DFT results

Ti4Si3Ge [Pmmm]
functional: optB88-vdW
DOS near E_F (about ±0.4 eV): 0.597 states/eV per atom

monoclinic EuSrO2 [Pm]
functional: r2SCAN
DOS near E_F (about ±0.4 eV): 0.429 states/eV per atom
spin polarization around the Fermi energy: 81.56 %
largest atomic spin magnetic moment: 6.667 μ_B

monoclinic Mo2Re2S5Se3 [Pm]
functional: WC
DOS near E_F (about ±0.4 eV): 0.420 states/eV per atom

orthorhombic Co3PdSi8 [Cmmm], cell parameters taken from Co3NiSi8
functional: PBEsol
DOS near E_F (about ±0.4 eV): 0.252 states/eV per atom